{"formula": "cobalt disilicide", "sg": "Fm-3m", "case": "freestanding 1.63-nm-diameter nanowire oriented along the [110] direction, 63-atom Co21Si42 repeat unit, axial transport at 300 K", "xc": "PBEsol on rescaled r2SCAN geometries", "remark": "not checked against measurements; the k-mesh may miscount a channel", "ballistic-limit conductance (chemical potential shift Δμ = -0.2 eV) [G₀]": 17.2, "ballistic-limit conductance (chemical potential shift Δμ = -0.1 eV) [G₀]": 15.9, "ballistic-limit conductance (chemical potential shift Δμ = +0.1 eV) [G₀]": 16.8, "ballistic-limit conductance (chemical potential shift Δμ = +0.2 eV) [G₀]": 16.8}
{"formula": "Cl at the Σ9 (114)[1-10] symmetric tilt grain boundary in fcc Ir", "case": "substituting on the most compressed Ir site, one solute atom per 1.25 nm²", "xc": "r2SCAN meta-GGA", "remark": "this method missed its lab check", "E_seg relative to a substitutional site in bulk Ir (negative if bound) [eV]": -0.45}
{"formula": "an isolated pair of neutral Mo and Pt atoms", "case": "lowest electronic state found, relative to the separate atoms", "xc": "scalar-relativistic r2SCAN", "remark": "not checked against measurements", "interatomic potential energy U(r) at r = 0.8 Å [eV]": 682.6, "interatomic potential energy U(r) at r = 0.9 Å [eV]": 405.5, "interatomic potential energy U(r) at r = 1 Å [eV]": 244.6}
{"formula": "W substituting for one Mo atom 4.0 Å beneath the stepped Mo(321) surface", "xc": "rev-vdW-DF2", "remark": "this method missed its lab check on pure metals", "W_Mo defect formation energy with chemical potentials from solid W and solid Mo [eV]": 0.01}
{"formula": "the reaction HCHO* → HCO* + H* on Co(0001)", "xc": "RPBE//rev-vdW-DF2", "remark": "not checked against measurements", "ΔE_rxn (species adsorbed separately) [eV]": -0.24}
{"formula": "gaseous AsOCl2⁻", "case": "singlet, anion of: dichlorooxoarsenic", "xc": "ωB97X-D3(BJ)", "zero-point vibrational energy [eV]": 0.135}
{"formula": "In-Ga-Zn oxide (amorphous, 10:1:1 metal atomic ratio)", "case": "Zn atom (bonded to 4 O; 3.66 Å from the defect) at interstitial H (charge +1; as a hydroxyl; nearest metals Zn at 2.2 Å, In at 2.5 Å, In at 2.6 Å, In at 2.7 Å and In at 2.9 Å)", "xc": "HSE06 on r2SCAN geometries", "remark": "such values missed their lab check; a learned potential made the glass", "⁶⁷Zn quadrupolar coupling constant C_Q [MHz]": -22.3}
{"formula": "the reaction cyclo[CH(SiH3)CHCHCHCH]* → cyclo[CH(SiH2)CHCHCHCH]* + H* on Ni-terminated δ-Ni2Si(100) (axes b < a < c)", "xc": "optB88-vdW//rev-vdW-DF2", "remark": "not checked against measurements", "ΔE_rxn (species adsorbed separately) [eV]": -0.02}
{"formula": "H2S adsorbed on fluorinated α-Al2O3(0001) with 5.1 terminal F and 5.1 bridging F per nm²", "case": "adsorbed as the whole molecule, 0.73 per square nanometre", "xc": "RPBE-D3//r2SCAN+rVV10", "remark": "not checked against measurements", "adsorption energy, negative when adsorption is favourable [eV]": -0.53}
{"formula": "OH/NH-covered β-Si3N4(0001), with 6.0 OH nm⁻² and 6.0 NH nm⁻²", "case": "reaction N-H* + RuCp2 → N-Ru(C5H5)* + CpH (RuCp2 = bis(cyclopentadienyl)ruthenium), 1.50 nm² supercell, gas pressure 10 Pa", "xc": "transition-state theory on HSE06-D3(BJ)//r2SCAN+rVV10", "remark": "r2SCAN+rVV10 missed its lab check on sticking probabilities; a higher saddle may lie on the way; a lower path may exist; a structure isn't fully relaxed; the slab has a lower form; with estimated vibrations", "log₁₀ of the net reaction rate per surface site (s⁻¹) at 150 °C, side reactions ignored": -26.2, "log₁₀ of the net reaction rate per surface site (s⁻¹) at 250 °C, side reactions ignored": -21.2, "log₁₀ of the net reaction rate per surface site (s⁻¹) at 350 °C, side reactions ignored": -17.8, "log₁₀ of the net reaction rate per surface site (s⁻¹) at 450 °C, side reactions ignored": -15.4}
{"formula": "W(CO)6 on hydroxylated hexagonal La2O3(0001) at 10.0 OH nm⁻²", "case": "adsorbed as the whole molecule, 0.83 per square nanometre", "xc": "r2SCAN+rVV10", "remark": "one of several forms of this termination; the surface is metastable, as it has a lower form; a bond of the surface opens", "sum of the net atomic Bader charges over the adsorbate [e]": -0.37, "vacuum level shift upon adsorption [eV]": 1.80}
{"formula": "reaction AlH(Cp)* → Al(Cp)* + H* on Al-terminated θ-CuAl2(001)", "xc": "rev-vdW-DF2", "transition-state Al–H bond length for the bond being broken [angstrom]": 2.88, "transition-state imaginary-mode wavenumber with immobile slab atoms, sign dropped [cm⁻¹]": 31, "transition-state net Bader charge of the adsorbate [e]": -0.50, "zero-point energy correction to the forward activation energy [eV]": -0.02}
{"formula": "amorphous InGaZnO4", "case": "Ga atom (bonded to 5 O; 3.18 Å from the defect) at interstitial H (charge -1; as H on metal; nearest metals Ga at 1.6 Å, Zn at 2.9 Å, Ga at 3.2 Å, In at 3.2 Å and Ga at 3.3 Å)", "xc": "r2SCAN meta-GGA", "remark": "not checked against measurements; a learned potential made the glass; usually not the lowest form at this charge; without the cell's charged background, about 0.2 eV higher per unit of positive charge; with the core hole its sign may differ", "Ga 1s XPS binding energy shift (initial-state approximation) referenced to the mean of all Ga sites in the defect-free film [eV]": -0.32, "initial-state Ga 1s core-level shift (CLS) from the same atom's binding energy in the pristine structure [eV]": -0.07}
{"formula": "gas-phase addition of H2O to iridium mono(acetylacetonate) affording IrH(acac)(OH)", "case": "acac: acetylacetonate", "xc": "ωB97M-V//ωB97X-D3(BJ)", "remark": "this method missed its lab check on activation energies", "enthalpy barrier at 298 K with respect to the free reactants on the singlet potential energy surface [kJ mol⁻¹]": -58.5}
{"formula": "reaction Al(acac)Cl* → AlCl* + acac* on Al-terminated RuAl(100)", "case": "acac: acetylacetonate", "xc": "RPBE//rev-vdW-DF2", "ETS − EIS, with the adsorbed reactant as initial state [eV]": 1.59}
{"formula": "surface reaction RuF5* + H* ⟶ RuF4* + HF* on the Ru(0001) slab", "xc": "rev-vdW-DF2", "remark": "this method puts whole depositions too far uphill", "ΔE_rxn (species adsorbed separately) [eV]": 0.43}
{"formula": "gaseous Si(OMe)2(OtBu)", "case": "name: (tert-butoxo)dimethoxosilicon", "xc": "binary-encounter-Bethe (BEB) theory on Hartree-Fock orbitals with an ωB97M-V threshold", "remark": "not checked against measurements", "8 eV total electron ionisation (EI) cross-section [Å²]": 0.105, "10 eV total electron ionisation (EI) cross-section [Å²]": 0.388, "12 eV total electron ionisation (EI) cross-section [Å²]": 0.640, "15 eV total electron ionisation (EI) cross-section [Å²]": 2.05, "20 eV total electron ionisation (EI) cross-section [Å²]": 6.44, "30 eV total electron ionisation (EI) cross-section [Å²]": 13.9}
{"formula": "ZnF2 bulk phase", "sg": "P42/mnm", "case": "etch reaction ZnF2(s) + Hhfac(g) → ZnF(hfac)(g) + HF(g)", "xc": "rev-vdW-DF2//r2SCAN+rVV10", "remark": "only r2SCAN+rVV10 has a lab check's verdict", "total reaction energy per atom removed [eV]": 1.81}
{"formula": "one Ca atom on free-standing monolayer 1H-MoS2 with one Mo vacancy", "xc": "HSE06+rVV10 on r2SCAN+rVV10 geometries", "remark": "the same calculation in r2SCAN+rVV10 missed its lab check", "−ΔE_ads at the most stable site, relative to the free atom [eV]": 7.08, "ETS (through-sheet penetration, free atom = 0) [eV]": -5.32, "energy of the lowest-energy site referenced to the adatom on the pristine sheet [eV]": -5.53, "energy relative to an adatom on the pristine sheet at the transition state for passing through [eV]": -3.77}
{"formula": "anatase TiO2", "sg": "I41/amd", "case": "vanadium (V, which isn't a vacancy) on Ti's site, charge +1, atom: Ti with 6 O at 1.91 to 2.09 Å, 3.0 Å from the defect", "xc": "r2SCAN ΔSCF", "remark": "such values missed their lab check, which had only other elements", "ΔBE(Ti 2p) vs. defect-free bulk [eV]": 0.09, "initial-state contribution to the Ti 2p core-level shift relative to the perfect crystal [eV]": 0.12, "screening contribution to the Ti 2p binding-energy shift with respect to the pristine crystal [eV]": -0.03}
{"formula": "isolated neutral Li–K diatomic system", "case": "lowest state found, impact parameter b = 0, vs. Ecm", "xc": "scalar-relativistic LDA", "remark": "not checked against measurements", "closest-approach distance at 1 eV [angstrom]": 1.943, "closest-approach distance at 3 eV [angstrom]": 1.591, "closest-approach distance at 10 eV [angstrom]": 1.240, "closest-approach distance at 30 eV [angstrom]": 0.954, "closest-approach distance at 100 eV [angstrom]": 0.634, "closest-approach distance at 300 eV [angstrom]": 0.4164}
{"formula": "2,2,6,6-tetramethyl-3,5-heptanedione (enol) adsorbed on bare β-Mo2N(001)", "case": "adsorbed as the whole molecule, 0.69 per square nanometre", "xc": "vdW-DF2", "remark": "the surface is metastable, as it has a lower form", "shortest bond from adsorbate O to surface Mo [angstrom]": 2.12}
{"formula": "fluorine-passivated Si(100)-2×1 surface with one fluorine atom on each dimer atom", "case": "etch step (*Si)2(*SiF)Si• + HCl(g) → (*Si)2(*SiF)SiCl + H(g) (the dangling bond taking Cl from HCl), cell area 1.18 nm²", "xc": "HSE06-D3(BJ)//r2SCAN+rVV10", "remark": "its k-points omit Γ, so the gap may be too wide", "bottom of the slab's unoccupied states relative to vacuum at the end of the step, with any evolved gas removed [eV]": -5.15}
{"formula": "H2S adsorbate on the clean (110) surface of tungsten", "case": "adsorbed as the whole molecule, 0.88 per square nanometre", "xc": "RPBE", "remark": "the same calculation in r2SCAN+rVV10 missed its lab check; at best metastable, as a reacted form is lower in r2SCAN+rVV10", "adsorption energy, negative when adsorption is favourable [eV]": -0.66}